Calculated properties

With HSE06 hybrid DFT, we obtain for an O vacancy with added H near the interface of amorphous HfO2 on amorphous Al2O3 (0.1 Å into the amorphous Al2O3 from interface 1) (remark: one site in one model; the glass itself may hold the carrier; the passivant doesn't stay bonded at the defect; the defect moves or rebonds away from this site; its depth differs with its charge; this method missed its lab check) a transition level above valence band of amorphous HfO2 (+4/+3) of 0.05 eV. Calculations on the reaction Ge-Se + H2S → Ge-SH + H-Se of one molecule with one Ge-Se bond in amorphous GeSe2 (at one 2.44 Å bond picked for a low transition state, with the attacked Ge bonded to 2 Se, and the leaving Se to 2 Ge at an angle of 94° to the bond) with r2SCAN on r2SCAN+rVV10 geometries (remark: the same calculation in r2SCAN+rVV10 missed its lab check on reaction energies; a learned potential made the glass; the attacked bond doesn't fully break) yield a reaction energy (from the free gas and the empty glass, negative if favourable) of 0.52 eV. With r2SCAN+rVV10, we obtain for the band of the skeletal bend at CH bonded to two C and Ir (mixed with the rock of CH2 bonded to two C; the highest in wavenumber of 4 such; one mode per cell) at the reacting site after the step O-H* + Ir(MeCp)(chd) → O-Ir(chd)* + MeCpH (chd = 1,3-cyclohexadiene) on α-cristobalite SiO2(101) with 4.9 single silanols per nm² (1.6 nm² cell) (remark: the product may have lower forms) a share of the named motion in the band of 26 %. Calculations on an In atom (bonded to 5 O; 3.89 Å from the defect) at interstitial H (charge -1; as H on metal; nearest metals In at 1.8 Å, In at 1.9 Å, In at 3.0 Å, In at 3.5 Å and Zn at 3.6 Å) in amorphous In-Zn oxide (In:Zn = 5:1) with r2SCAN meta-GGA (remark: such values missed their lab check, which had only other elements; a learned potential made the glass; usually not the lowest form at this charge) yield a quadrupole coupling C_Q of ¹¹⁵In of 211 MHz and a field-gradient asymmetry η of 0.12. With ωB97M-V//ωB97X-D3(BJ), we obtain for an intermediate of the gas-phase ligand exchange Co(Me-amd)2 + Al(CH3)3 → Co(Me-amd)(CH3) + Al(Me-amd)(CH3)2 (quartet, with both the old and the new bonds; Me-amd: N,N'-dimethylacetamidinate) (remark: not checked against measurements) an enthalpy at 298 K relative to the separated reactants of -143.6 kJ/mol. Calculations on a surface Zr atom (bonded to 6 O, and to I of the adsorbate; 1.6 Å below the adsorbate-free surface's top heavy atom) beside intact adsorbed EtI on hydroxylated monoclinic ZrO2(-111) surface (4.5 bridging OH/nm²) (coverage 0.75 per nm²) with PBEsol ΔSCF on r2SCAN+rVV10 geometries (remark: its lab check passed, but had no case like this; its calibration, in a metal, may not carry over; less sure for a transition metal in a compound) yield a core-level Zr 3d5/2 binding energy (from the vacuum level of the adsorbate-free surface, calibrated to one measured line) of 185.55 eV. Calculations on a short-circuited Pt(001)/BaTiO3(001)/Pt(001) capacitor with a tetragonal P4mm film (17 cation planes thick, ending in TiO2, fcc Pt strained to fit the film, abrupt single-domain model, with Nb in place of all the outermost cations at its top interface, polarized toward the top interface) with PBEsol on r2SCAN+rVV10 geometries (remark: not checked against measurements; a band edge may be pinned at the Fermi level; carriers spilled into the film in r2SCAN+rVV10, so barriers and fields reflect a pinned band edge, not the interface in the reference capacitor) yield a shift of the top interface's electron barrier from the stoichiometric interface's of 0.80 eV. With rev-vdW-DF2, we obtain for an ordered monolayer of the alcohol C4H10O (R-OH → RO* + H*, R = butyl, H* on a surface anion) on wurtzite ZnO, clean (10-10) surface (2.98 molecules per nm², 1 per cell) (remark: this kind of calculation missed its lab check; such tilts were far too large) a tilt of the tails from the surface normal of 74 degrees. Calculations on CCO(a) → CO(a) + C(a), RuAl(110), Al/Ru termination with r2SCAN+rVV10//rev-vdW-DF2 (remark: the same calculation in rev-vdW-DF2 missed its lab check; the slab's lower magnetic state isn't used) yield an activation barrier from the adsorbed reactant of 0.32 eV. With HSE06 hybrid DFT, we obtain for Au_i migration in hafnon (HfSiO4) (path: the lowest for long-range travel along one line, charge -1) (remark: a rival form or path lies close; not checked against measurements) a migration volume (positive if pressure raises the barrier) of 1.6 Å³, a slope of the migration barrier with tensile biaxial strain in the (001) plane of -85 meV/%, a slope of the migration barrier with tensile strain under uniaxial stress along [100] (minimum over orientations) of -107 meV/% and a slope of the migration barrier with tensile strain under uniaxial stress along [100] (maximum over orientations) of 26 meV/%. Calculations on the reaction TaH2(NH3)Cp2* → TaH(NH3)Cp2* + H* on N-terminated ε-TaN(10-11) with optB88-vdW//rev-vdW-DF2 (remark: this method puts whole depositions too far uphill; an adsorbate's ring lies on the surface, and has nearly left its metal) yield a reaction energy (each species adsorbed separately) of -0.44 eV. Calculations on the aqueous cleavage of the Hf-O bond of Hf(OH)3-OY(OH)2(H2O) (a cluster model of doped or mixed HfO2) by F⁻ (3 further explicit waters, etchant at 1 mol/L, a path on which the metal first binds the new group) with ωB97M-V/SMD//B3LYP-D4 (remark: this method missed its lab check; the change with temperature is unreliable; the metal has fewer neighbors than in many solids, so may react far more easily than its film; the metal may hold too few waters; ωB97M-V's barriers on metals are below measured ones; forms with a further bridge, which can be much lower, were left out) yield a Gibbs energy barrier at 80 °C (largest rise from the reactants or any minimum reached first) of 51.9 kJ/mol and a log10 of the Eyring rate per bond in s⁻¹ (80 °C, 1 mol/L of etchant) of 5.2.